DFT results

PBEsol on HSE06 geometries run on wurtzite ZnO (P63mc), Re on Zn's site, charge +2, spin 3/2, about Cs symmetry, nucleus: Zn with 4 O at 1.94 to 1.99 Å, 3.55 Å from the atom with the most spin, mean of 2 alike (remark: another electronic state than HSE06's) finished: quadrupole coupling eQVzz/h of ⁶⁷Zn = 15.6 MHz, net spin on the atom (in its Voronoi cell) = 0.021 electrons